{"formula": "FMnSe", "sg": "P3m1", "xc": "rVV10", "density of states within about 0.2 eV of the Fermi level [states/eV per atom]": 0.375, "mean Fermi velocity [10⁵ m/s]": 2.817, "spin polarisation near the Fermi level [%]": 99.74, "shear modulus (Hill average) [GPa]": 9.90, "Young's modulus (Hill average) [GPa]": 27.27, "elastic constant C11 [GPa]": 83.84}
{"formula": "MnSi2", "case": "(001) slab, ~15 Å thick, outermost Si replaced by Ge", "xc": "HSE06", "calculated band gap [eV]": 0.0}
{"formula": "Y2NiZnO6", "sg": "R-3", "case": "(11-20) surface, 5.4 Å film", "xc": "HSE06", "calculated smallest direct gap [eV]": 2.127}
{"formula": "AsCsZn", "sg": "C2/m", "xc": "HSE06", "shortest distance between two atoms [Å]": 2.435}